{"compound": "amorphous SiO2 film surface with an areal OH density of 4.1/nm²", "system": "reaction O-H* + HfCl4 → O-HfCl3* + HCl at a full inhibitor layer of 1,3-dimethylimidazol-2-ylidene (bound by IMe + H* → C5H9N2*; 0.7 per nm²), 1.45 nm² supercell", "method": "r²SCAN+rVV10", "remark": "not checked against measurements; one patch of a glass that a learned potential made; the slab has a lower form", "saddle-point energy relative to the isolated reactants [eV]": -1.54, "reaction barrier from the adsorbed state [eV]": 0.84, "ETS(inhibited) − ETS(uninhibited), each at its best site [eV]": -0.81, "final-state energy with products adsorbed, relative to reactants at infinite separation [eV]": -1.88, "overall energy change of reaction from isolated reactants to isolated products [eV]": -1.49}
{"compound": "clean (110) facet of W", "system": "reaction Ru(dmpd)2 → C14H21Ru* + H* (by C-H scission; Ru(dmpd)2 = bis(2,4-dimethylpentadienyl)ruthenium), 1.13 nm² supercell", "method": "RPBE//r²SCAN+rVV10", "remark": "r2SCAN+rVV10 missed its lab check on barriers; crowded by its periodic images", "saddle-point energy relative to the isolated reactants [eV]": -0.72}
{"compound": "bare Ru(0001)", "system": "reaction [C4H9S]* + Ru(PhEt)(Et-chd) → [C4H9S]Ru(PhEt)* + Et-chd (Ru(PhEt)(Et-chd) = (1-ethyl-1,4-cyclohexadiene)(ethylbenzene)ruthenium) at a full inhibitor layer of butanethiol (bound by BuSH → C4H9S* + ½ H2; 5.7 per nm²), less one molecule per cell,, 1.57 nm² cell", "method": "optB88-vdW//r²SCAN+rVV10", "remark": "not checked against measurements; a structure isn't fully relaxed; from a constrained structure, not a true saddle; its electronic state is in doubt", "saddle-point energy relative to the isolated reactants [eV]": 4.18, "reaction barrier from the adsorbed state [eV]": 5.24}
{"compound": "amorphous Si3N4 surface with 4.3 NH2 nm⁻² and 4.3 NH nm⁻²", "system": "reaction [C5H7O2]* + HfCp2Me2 → Me* + [C5H7O2]Hf(C5H5)2Me (HfCp2Me2 = bis(cyclopentadienyl)dimethylhafnium) at a full inhibitor layer of acetylacetone (enol) (bound by Hacac + NH2* → C5H7O2* + NH3; 3.4 per nm²), 1.16 nm² supercell", "method": "ωB97M-V//r²SCAN+rVV10", "remark": "not checked against measurements; from a constrained structure, not a true saddle; its edge-sharing tetrahedra may be unusually reactive; one patch of a glass that a learned potential made; the slab has a lower form", "saddle-point energy relative to the isolated reactants [eV]": 4.27, "reaction barrier from the adsorbed state [eV]": 5.13}
{"compound": "amorphous Al2O3 with 7.2 OH per nm²", "system": "reaction O-H* + Ru(EtCp)2 → O-Ru(EtCp)* + EtCpH (Ru(EtCp)2 = bis(ethylcyclopentadienyl)ruthenium) at a full inhibitor layer of bis(dimethylamino)dimethylsilane (bound by SiMe2(NMe2)2 + H* → SiC4H12N* + C2H7N; 1.8 per nm²), less one molecule per cell,, 1.11 nm² cell", "method": "HSE06-D3(BJ)//r²SCAN+rVV10", "remark": "not checked against measurements; an unconfirmed saddle; one patch of a glass that a learned potential made; the slab has a lower form", "saddle-point energy relative to the isolated reactants [eV]": 0.92, "reaction barrier from the adsorbed state [eV]": 2.20, "ETS(inhibited) − ETS(uninhibited), each at its best site [eV]": -0.04}
{"compound": "amorphous HfO2 film surface with an areal OH density of 6.7/nm²", "system": "reaction O-H* + HfCpCl3 → O-Hf(C5H5)Cl2* + HCl (HfCpCl3 = trichloro(cyclopentadienyl)hafnium) at a full inhibitor layer of bis(dimethylamino)dimethylsilane (bound by SiMe2(NMe2)2 + H* → SiC4H12N* + C2H7N; 1.7 per nm²), less one molecule per cell,, 1.19 nm² supercell", "method": "HSE06-D3(BJ)//r²SCAN+rVV10", "remark": "not checked against measurements; from a constrained structure, not a true saddle; one patch of a glass that a learned potential made", "saddle-point energy relative to the isolated reactants [eV]": -1.08, "reaction barrier from the adsorbed state [eV]": 0.55, "ETS(inhibited) − ETS(uninhibited), each at its best site [eV]": 0.33}